Simulation summary

DFT-r2SCAN run on an O vacancy near the interface of SiO2 on Si0.75Ge0.25(110) strained to Si, 0.1 Å into the Si0.75Ge0.25 from interface 1, total charge 0, reaction: Si-Si + H2O → Si-OH + H-Si (remark: one path at one site in one model; an end point may not be fully relaxed; not checked against measurements) finished: energy change from the isolated neutral site and gaseous H2O to the initial state = -0.12 eV, ETS relative to neutral site + H2O(g) = 1.41 eV, energy change from the isolated neutral site and gaseous H2O to the final state = -0.62 eV
DFT-HSE06 run on a regular Si-N bond near the interface of nitrided SiO2 on the polar faces of 4H-SiC, 1.2 Å into the 4H-SiC from interface 2, the C face, (000-1), of 4H-SiC against nitrided SiO2, total charge 0, reaction: among the atoms of Si-N + H2O, a step that breaks O-H and forms N-H and Si-O (remark: one path at one site in one model; not checked against measurements) finished: energy change from the isolated neutral site and gaseous H2O to the initial state = 1.15 eV, energy change from the isolated neutral site and gaseous H2O to the final state = 1.24 eV